Compound	Symmetry	Theory	Remark	Enthalpy of mixing ΔH_mix from the I-43d end members Ge3N4 and Si3N4 [meV per atom]
ordered Si1.5Ge1.5N4	C2	DFT (PBE)	doubtful: it includes the strain energy of another functional's geometry	2.077
ordered Si2.5Ge0.5N4	I-4	DFT (PBEsol)	-	3.392